Task: estimate the r2SCAN on PBEsol geometries result for a random distribution of Ir on the Rh sublattice of Rh (Fm-3m) (concentration of 5.8 per 100 host sites).
Answer: estimated relative weight of Rh states in the Fermi-level PDOS 95 % and estimated relative weight of Ir states in the Fermi-level PDOS 5 %

Q: What does r2SCAN on PBEsol geometries give for a random distribution of Si on the Al sublattice of AlNi (Pm-3m) (11.8 defects per 100 lattice sites, i.e. 24% of the Al sublattice)?
A: The estimated relative weight of Ni states in the Fermi-level PDOS is 89 %, the estimated relative weight of Al states in the Fermi-level PDOS is 7 % and the estimated relative weight of Si states in the Fermi-level PDOS is 4 %.